Calculated properties

| compound | symmetry | system | method | work function [eV] |
|---|---|---|---|---|
| Ru<sub>2</sub>CuAl<sub>6</sub> intermetallic | C2/m | (1 0 0) slab, 12.5 Å film | PBEsol | 4.0 |